According to r2SCAN, V3RhO9 in #15 has a CBM effective mass of 1.30 m0. According to r2SCAN, NpOF in #59 has a CBM effective mass of 4.00 m0. According to r2SCAN+rVV10, Pu2PaRb2S6 in #12 has a CBM effective mass of 21.00 m0. At the r2SCAN+rVV10 level, CuLaBaTe3 in #62 shows a CBM effective mass of 0.55 m0. According to r2SCAN+U, FeYTeO6 in #163 has a CBM effective mass of 18.00 m0. At the r2SCAN+U level, MgNiTe2O6 in #15 shows a CBM effective mass of 2.60 m0. According to r2SCAN+rVV10, Rb2PaU2Se6 in C2/m has a CBM effective mass of 0.85 m0. According to r2SCAN+rVV10, C10H8N2S2 in #14 has a CBM effective mass of 2.00 m0. According to r2SCAN, KGaSe2O6 in #62 has a CBM effective mass of 0.50 m0. According to r2SCAN, CrCsTeO6 in #149 has a CBM effective mass of 29.00 m0. According to r2SCAN, Ba3SrTa2O9 in P63/mmc has a CBM effective mass of 1.60 m0. According to r2SCAN+rVV10, LiSbOS in Pca21 has a CBM effective mass of 0.43 m0. According to r2SCAN+rVV10, PuLiKCl5 in #15 has a CBM effective mass of 23.00 m0. According to r2SCAN+rVV10, C14H13Cl2NO2S in #2 has a CBM effective mass of 5.10 m0. At the r2SCAN level, PtMgLa2O6 in #148 shows a CBM effective mass of 1.90 m0. According to r2SCAN, orthorhombic ZnSiN2 in Pna21 has a CBM effective mass of 0.35 m0. According to r2SCAN, Rb3LaPm2O6 in C2/m has a CBM effective mass of 0.64 m0. At the r2SCAN level, KClF in #139 shows a CBM effective mass of 2.10 m0. At the r2SCAN level, W2AcTmN6 in #15 shows a CBM effective mass of 2.50 m0. At the r2SCAN+rVV10 level, CePuH2I4 in P-6m2 shows a CBM effective mass of 12.00 m0. According to r2SCAN+U+rVV10, Cs2WBr2Cl4 in I4/mmm has a CBM effective mass of 3.00 m0. According to r2SCAN, CdPbS2 in #166 has a CBM effective mass of 0.25 m0. At the r2SCAN level, Ca8P5H in #82 shows a CBM effective mass of 2.50 m0. According to r2SCAN, AgGa5Se4S4 in P-42m has a CBM effective mass of 0.23 m0. At the r2SCAN level, La2O2ICl in P4mm shows a CBM effective mass of 1.00 m0. According to r2SCAN+U, Fe3LaSr2O9 in #164 has a CBM effective mass of 0.29 m0. According to r2SCAN+rVV10, Ho3SmK4Se8 in #166 has a CBM effective mass of 0.55 m0. At the r2SCAN level, NpBeBaS4 in #11 shows a CBM effective mass of 14.00 m0. At the r2SCAN level, RuZnLaSr3O8 in #38 shows a CBM effective mass of 6.70 m0. At the r2SCAN+rVV10 level, AgNaRbCl3 in #11 shows a CBM effective mass of 0.63 m0. According to r2SCAN+rVV10, C11H13N2O5PZn in #4 has a CBM effective mass of 5.30 m0. According to r2SCAN+rVV10, Tl3K2RbBr6 in #12 has a CBM effective mass of 0.45 m0.